MgVO₃ (space group No. 63) by DFT-HSE06 -> electronic permittivity 2.97, lowest optical vibration at Γ 102 cm⁻¹, highest vibration at Γ, with the longitudinal shift 1109 cm⁻¹
CaFe2O4-type BaDy₂O₄ by DFT-HSE06 (remark: 4f levels left out) -> calculated band gap 4.75 eV
alpha-SrGeO₃, interstitial P by r²SCAN, against HSE06's band edges -> defect's donor level, below the conduction-band bottom 1.75 eV, defect's acceptor level, above the valence-band top 3.97 eV, defect's deepest level, from the nearer band edge 2.20 eV
Zr₃AsTe₃ (space group No. 176), (10-10) facet, slab: large by RPBE -> adsorption energy of H by RPBE -0.60 eV